First-principles data

We ran r2SCAN meta-GGA on PtAl2 (space group I4/mcm) and found that its K_0 is 146 GPa.
We ran r2SCAN meta-GGA on In2NP (space group P-4m2) and found that its K_0 is 94 GPa.
When ZnSiN2 (space group R-3m) (in the ZnGeN2 lattice) is calculated with PET-OMat-S (machine-learned potential), the K_0 is 126 GPa.
Measurements on unstrained SnTe (cubic, Fm-3m) find a bulk modulus of 43.5 GPa (300 K). We ran PET-MAD-S 1.6 (machine-learned potential) on SnTe (space group R-3m) (on the lattice of GeTe) and found that its K_0 is 76 GPa.
When Ga2InP2As (space group Imm2) is calculated with GFN1-xTB (tight binding), the K_0 is 68 GPa.
We ran PET-OMAD-S (machine-learned potential) on GaIn2PSb2 (space group I-4m2) and found that its K_0 is 50 GPa.
When Ag3Zn (space group Cmmm) is calculated with revPBE, the K_0 is 79 GPa.
As measured, LaP (Fm-3m) has a bulk modulus of 67 GPa. We ran PET-OMat-S (machine-learned potential) on B1 LaP and found that its K_0 is 69 GPa.